DFT results

Formula, Symmetry, Functional, Result
InAl5As5Sb, Cm, evGW0@r2SCAN, calculated bandgap 1.78 eV
KAlSe2, "I4/mcm, tetragonal", HSE06, calculated E_g (direct) 4.049 eV